Simulation summary

orthorhombic Mg₆CuAu₅ (Cmmm) was studied in r2SCAN, where its maximum ρλ over the transport axes equals 10.8 ×10⁻¹⁶ Ω m².

Within r2SCAN, orthorhombic Sc₃InB₄ (Pmmm) is found to have a maximum ρλ over the transport axes of 21.9 ×10⁻¹⁶ Ω m².

orthorhombic Nb₄Ir₅Ga (Pmmm) was studied in r2SCAN, where its maximum ρλ over the transport axes equals 19.8 ×10⁻¹⁶ Ω m².

Within r2SCAN, tetragonal Ti₁₂NiZn₃ (P4/mmm) is found to have a maximum ρλ over the transport axes of 27.2 ×10⁻¹⁶ Ω m² and a spin polarization of the current of 10 %.

MgPd9Te2 (P4/mmm) was studied in r2SCAN, where its maximum ρλ over the transport axes equals 54.5 ×10⁻¹⁶ Ω m².

Within r2SCAN, tetragonal YRhSbO (P4/nmm) is found to have a maximum ρλ over the transport axes of 444 ×10⁻¹⁶ Ω m².

tetragonal Sr₂RhIr₃As₄ (P4̄m2) was studied in r2SCAN, where its maximum ρλ over the transport axes equals 122 ×10⁻¹⁶ Ω m² and its spin polarization of the current equals -4 %.

MnPd14Bi (P4/mmm) was studied in r2SCAN, where its maximum ρλ over the transport axes equals 13.4 ×10⁻¹⁶ Ω m² and its spin polarization of the current equals 3 %.

tetragonal ordered Y₂Mg₀.₅Zn₀.₅ (P4/mmm) was studied in r2SCAN, where its maximum ρλ over the transport axes equals 67.8 ×10⁻¹⁶ Ω m².

Within r²SCAN+rVV10, tetragonal Sc₅Te₄ (I4/m) is found to have a maximum ρλ over the transport axes of 40.2 ×10⁻¹⁶ Ω m² and a spin polarization of the current of 47 %.

Within r2SCAN, monoclinic Ba₂RhAg (P2₁/m) is found to have a maximum ρλ over the transport axes of 107 ×10⁻¹⁶ Ω m².

Within r2SCAN, Ca3Pd2Zn2 (Pbcm) is found to have a maximum ρλ over the transport axes of 31.6 ×10⁻¹⁶ Ω m².

orthorhombic Ba₃Zn₃Ge₂ (Cmcm) was studied in r2SCAN, where its maximum ρλ over the transport axes equals 79.4 ×10⁻¹⁶ Ω m².

MgGa2 (P6/mmm) was studied in r2SCAN, where its maximum ρλ over the transport axes equals 8.16 ×10⁻¹⁶ Ω m².

BaInBi3 (Pmn21) was studied in r²SCAN+rVV10, where its maximum ρλ over the transport axes equals 36.5 ×10⁻¹⁶ Ω m².

orthorhombic La₅ScZn₆ (Immm) was studied in r2SCAN, where its maximum ρλ over the transport axes equals 20.9 ×10⁻¹⁶ Ω m².